First-principles data

According to HSEsol, the Zn_Al defect (next to 2 Al, 3 Mg and 6 Zr) in intermetallic MgZrAl in P-62m (substituted fraction x = 1/9) has a density of states within about 0.4 eV of the Fermi energy of 0.443 states/eV per atom. According to DFT-PBEsol, KZrO3 in C2/m has an effective mass of electrons of 0.99 m_e. At the PET-OMat-S (machine-learned potential) level, the v_Ni^{0} defect in intermetallic Ca2Ni2Zn in Immm (40-site supercell, all Δμ = 0 relative to the elemental phases) shows a formation enthalpy of 0.80 eV. According to DFT-r2SCAN, the (1 0 1) surface of intermetallic CrAl4 in I4/m (12.1 Å thin film) (remark: doubtful) has an electron work function of 4.27 eV. At the MACE-MPA-0 (machine-learned potential) level, the v_N^{0} defect (site 5 of 5) in C2 N5 Nb6 W1 in P1 (28-site supercell, all Δμ = 0 relative to the elemental phases) shows a formation enthalpy of 2.96 eV. At the DFT-HSE06 level, the In_Zn defect in intermetallic ZrTiZn4 in F-43m (substituted fraction x = 1/16) shows an energy of substitution of 0.32 eV. According to r²SCAN+D3(BJ)-ATM, Mo2 S3 Te1 in C2/m has a theoretical direct band gap of 1.432 eV. According to DFT-PBEsol, the (1 1 0) surface of intermetallic Au3Cu in Pmmm (4.1 Å thin film) has a surface energy γ of 1.30 J m-2. At the DFT-HSE06 level, the v_Rh^{0} defect in intermetallic Nb2Ir9Rh in P4/mmm (48-site supercell, all Δμ = 0 relative to the elemental phases) (remark: doubtful: it includes the strain energy of another functional's geometry) shows a formation enthalpy of 1.77 eV. At the BEEF-vdW level, a (100)-oriented slab of intermetallic VRh8 (approximately 8 Å thick, {110} in cubic notation) shows an electron work function of 4.70 eV. At the DFT-r2SCAN level, intermetallic HfTa2Rh3Zn6 in Cmm2 shows a volume of 15.1 Å³ per atom. At the DFT-HSE06 level, the lead oxide PbO2 in Pnnm (remark: doubtful: the gap is so narrow that the bands may be crossed or inverted) shows a theoretical direct band gap of 0.293 eV.